First-principles data

At the r2SCAN+D3(BJ) level, NbVS4 (space group C2/m) shows an energy of formation of -1.20 eV per atom.

According to r2SCAN-L, Nb4MnRu (space group Pmma) (remark: doubtful: it includes the strain energy of another functional's geometry) has an energy of formation of -0.13 eV per atom.

According to DFT (PBEsol), tetragonal La$_{2}$Li$_{3}$AlSn$_{4}$ (space group P$\bar{4}$m2) has an energy of formation of -0.62 eV per atom.

At the DFT (PBEsol) level, rhombohedral V$_{2}$InN (space group R3m) shows an energy of formation of -0.73 eV per atom.